1. aminated monoclinic HfO2(001), with 3.8 bridging NH2 and 3.8 bridging OH per nm², F atom (bonded to 2 Hf of the surface) of reacted F2 (split into F (on N) and F (on Hf)), coverage 0.95 per nm²: r2SCAN ΔSCF on r2SCAN+rVV10 geometries (remark: its lab check passed, but had no case like this; the surface is metastable, as it has a lower form; other products may be lower) F 1s core ionization energy (relative to the vacuum level of the surface with no adsorbate, calibrated using one experimental peak) 689.36 eV